## silver(I) carbonate (space group P-6), B replacing C (site 1 of 3), substitution level 1/6
mBEEF results
remark: doubtful: the moment doesn't fit the electron count, so bands are partly filled on this k-mesh
net spin moment of the cell: 0.777 μB
largest spin moment on one atom: 0.068 μB

## thortveitite-type scandium pyrogermanate, Co replacing Ge, substitution level 1/8
r2SCAN+rVV10 results
net spin moment of the cell: 5 μB
largest spin moment on one atom: 3.092 μB

## MnPt3O6 (space group Cmmm), neutral O-site vacancy (4-fold site), simulation box of 30 atoms
AM05 results
remark: not the ground state
net spin moment of the cell: 13 μB
largest spin moment on one atom: 4.404 μB

## CaLaPt4In2 (space group P-6m2), Fe replacing Pt (next to 3 Ca, 3 In, 1 La and 4 Pt), substitution level 1/16
r²SCAN results
remark: doubtful
net spin moment of the cell: 2.285 μB

## SnSi6 (space group Cm), neutral Sn-site vacancy (site 1 of 2), simulation box of 42 atoms
r²SCAN results
remark: doubtful
net spin moment of the cell: 0.342 μB
largest spin moment on one atom: 0.035 μB

## α-tellurium dioxide (space group P4_12_12), H replacing O, substitution level 1/16
optPBE-vdW results
net spin moment of the cell: 1 μB
largest spin moment on one atom: 0.302 μB

## La2FeAlO6 (space group I4/m), neutral Al vacancy, 40-atom cell
r²SCAN results
remark: not the ground state
net spin moment of the cell: 17 μB
largest spin moment on one atom: 3.616 μB

## MgH2OCl2 (space group Pnma), Se replacing Cl (4-fold site), 12.5% Se doping
v2-sregTM results
remark: doubtful: the moment doesn't fit the electron count, so bands are partly filled on this k-mesh
net spin moment of the cell: 0.676 μB
largest spin moment on one atom: 0.374 μB

## zinc molybdate (space group P2/c), Cu replacing Zn, substitution level 1/4
r²SCAN results
net spin moment of the cell: 1 μB
largest spin moment on one atom: 0.702 μB

## ZnInF5 (space group C2/c), Se replacing F (site 1 of 3), substitution level 1/20
r2SCAN+D3(BJ)-ATM results
net spin moment of the cell: 1 μB
largest spin moment on one atom: 0.609 μB

## Zr6MnS2 (space group P31m), neutral interstitial Ar, simulation box of 27 atoms
HISS results
remark: doubtful
net spin moment of the cell: 5.741 μB

## K4PbF6 (space group R-3c), neutral K-site vacancy (8-fold site), simulation box of 44 atoms
GGA-PBEsol results
net spin moment of the cell: 1 μB

## Ba2LaTaO6 (space group C2/m), Mo replacing Ta, substitution level 1/4
r²SCAN results
net spin moment of the cell: 1 μB
largest spin moment on one atom: 0.575 μB

## Mn2HfSnO6 (space group R3), In substituting for Mn (6-fold site), 1 in 8
mBJ results
net spin moment of the cell: 5.926 μB
largest spin moment on one atom: 4.505 μB

## Cs4Ti3S14 (space group C2/c), Nb replacing Ti (8-fold site), substitution level 1/6
GGA-PBEsol results
net spin moment of the cell: 1 μB
largest spin moment on one atom: 0.312 μB

## Cs2ScCl5 (space group P4/mmm), Hf replacing Sc, substitution level 1/4
vdW-DF2 results
net spin moment of the cell: 1 μB
largest spin moment on one atom: 0.350 μB

## cubic lanthana, Mo replacing La (site 1 of 2), substitution level 1/16
GGA-PBEsol results
net spin moment of the cell: 3 μB
largest spin moment on one atom: 1.869 μB

## KMgCuS2 (space group P2/c), neutral Mg vacancy, 40-atom cell
LDA results
remark: doubtful: the moment doesn't fit the electron count, so bands are partly filled on this k-mesh
net spin moment of the cell: 1.236 μB
largest spin moment on one atom: 0.198 μB

## magnesium metavanadate (space group C2/m), Sn replacing vanadium, substitution level 1/12
LDA+U results
net spin moment of the cell: 1 μB
largest spin moment on one atom: 0.518 μB

## aluminium chloride (space group R-3), neutral Cl-site vacancy, simulation box of 32 atoms
r2SCAN+D3(BJ) results
net spin moment of the cell: 1 μB
largest spin moment on one atom: 0.117 μB

## Ba2LaRuO6 (space group R-3), F replacing O, substitution level 1/18
GGA-PBEsol results
remark: not the ground state
net spin moment of the cell: 8 μB
largest spin moment on one atom: 1.537 μB

## ordered In0.75Al0.25As (space group R3m), neutral As-site vacancy (site 6 of 8), simulation box of 48 atoms
r²SCAN results
remark: doubtful
net spin moment of the cell: 0.333 μB
largest spin moment on one atom: 0.045 μB

## ZrTi2SiO8 (space group Cmmm), neutral Si-site vacancy, simulation box of 48 atoms
r²SCAN results
net spin moment of the cell: 2 μB
largest spin moment on one atom: 0.386 μB

## FeAl (space group Pm-3m), Cr substituting for Al, 1 in 16
GGA-PBEsol results
remark: doubtful
net spin moment of the cell: 8.82 μB